- InBr2I (P63/mmc): GGA-PBEsol mean atomic volume 45.5 Å³/atom